We ran r2SCAN on Ag1 Au1 Zn1 (P6_3/mmc) and found that its unscreened free-electron (Drude) plasma energy is 8.64 eV, its minimum principal-axis bare plasma energy ħω_p,min is 8.04 eV, its plasmonic figure of merit −ε′/ε″ at 633 nm is 2.4, its solar absorptance of an opaque sample is 15 %, its visible transmittance T_vis at a film thickness of 10 nm is 36 % and its bandwidth of hyperbolic dispersion is 0.00 eV.
We ran r2SCAN on Er2 O12 S3 (Pbcn) and found that its number of electrons in occupied 5d states per Er atom is 1.2, its occupied Er 5d band center relative to the valence band maximum is -4.13 eV, its number of electrons in occupied 3p states per S atom is 1.2, its occupied S 3p band center relative to the valence band maximum is -6.11 eV, its number of electrons in occupied 2p states per O atom is 4.9 and its occupied O 2p band center relative to the valence band maximum is -2.70 eV.
When Pd5Pt2Cu (Immm) is calculated with r2SCAN, the elastic stiffness constant C44 is 84.5 GPa, the elastic stiffness constant C55 is 85.3 GPa and the elastic stiffness constant C66 is 41.6 GPa.
When C15H30O4 (P1) is calculated with r2SCAN+rVV10, the electron density-of-states effective mass is 1.3 m0, the conduction band effective density of states N_c at 300 K is 3.7e+19 per cm³, the E_CB2 − E_CB1 is 0.87 eV, the effective hole mass is 7.9 m0, the density of states effective mass of holes is 9.2 m0 and the valence band effective density of states N_v at 300 K is 7e+20 per cm³.